Simulation summary

DFT-PBEsol gives BaCaSr4In2O2 in I4/mmm (remark: doubtful: the cell and its end members may not have kept one structure) an energy of mixing from BaSr2InO and CaSr2InO in the P4/mmm structure of 13.03 meV/atom.